According to r²SCAN, vaterite-type gadolinium borate in C2/c, #15 has a shear modulus of 95 GPa and a Young's modulus of 241 GPa.
According to r²SCAN, CsCl-type LiPb has a shear modulus of 11 GPa and a Young's modulus of 29 GPa.
At the r2SCAN+U level, Cs2CoReO6 in P1, #1 shows a shear modulus of 7 GPa and a Young's modulus of 18 GPa.
At the r²SCAN level, Re2Os4Ir in P63/mmc, #194 shows a shear modulus of 254 GPa and a Young's modulus of 632 GPa.
According to r2SCAN+U, GaCrF6 in P312, #149 has a shear modulus of 57 GPa and a Young's modulus of 141 GPa.
According to r²SCAN, Mo2RuAl4B2 in Pmmm has a shear modulus of 124 GPa and a Young's modulus of 308 GPa.
At the PBEsol level, LaPr4GaH4 in P-3m1 shows a shear modulus of 19 GPa and a Young's modulus of 50 GPa.
At the r²SCAN level, Hf3TaN4 in Pm-3m shows a shear modulus of 160 GPa and a Young's modulus of 406 GPa.
At the r²SCAN level, TaFe6Ge6 in P6/mmm, #191 shows a shear modulus of 90 GPa and a Young's modulus of 224 GPa.
According to r2SCAN+U, titanium monoxide in I4/mmm, #139 has a shear modulus of 70 GPa and a Young's modulus of 185 GPa.
At the r²SCAN level, Ni2FeO4 in Fd-3m, #227 shows a shear modulus of 60 GPa and a Young's modulus of 163 GPa.
According to r²SCAN, Cu3Ga3Al4 in Im-3m, #229 has a shear modulus of 29 GPa and a Young's modulus of 80 GPa.
At the r2SCAN+rVV10 level, RbCeCuSe3 in Cmcm, #63 shows a shear modulus of 19 GPa and a Young's modulus of 48 GPa.
According to r²SCAN, SmNiBN in P4/nmm, #129 has a shear modulus of 100 GPa and a Young's modulus of 253 GPa.
According to r²SCAN, CuAsSe in Pnma, #62 has a shear modulus of 27 GPa and a Young's modulus of 72 GPa.
At the r2SCAN+U level, Cu2PdO3 in P42/mmc shows a shear modulus of 27 GPa and a Young's modulus of 76 GPa.
At the r2SCAN+rVV10 level, Ge3Ir2Te3 in R-3, #148 shows a shear modulus of 72 GPa and a Young's modulus of 177 GPa.
According to r²SCAN, Li2AgBi in F-43m, #216 has a shear modulus of 18 GPa and a Young's modulus of 47 GPa.
According to r²SCAN, La5AuTe4 in I4/m, #87 has a shear modulus of 27 GPa and a Young's modulus of 70 GPa.
At the r2SCAN+U level, Bi3Co2NbO9 in P21/c, #14 shows a shear modulus of 52.8 GPa and a Young's modulus of 138 GPa.
According to r²SCAN, Li2CuAlSi2 in P-4m2, #115 has a shear modulus of 33 GPa and a Young's modulus of 85 GPa.
At the r²SCAN level, Hf2B2N in P-6m2, #187 shows a shear modulus of 203 GPa and a Young's modulus of 483 GPa.
At the r2SCAN+rVV10 level, ZrNi2Al4Si in I4/mmm, #139 shows a shear modulus of 93 GPa and a Young's modulus of 228 GPa.
At the r²SCAN level, LaY3NiTe4 in R3m shows a shear modulus of 19 GPa and a Young's modulus of 52 GPa.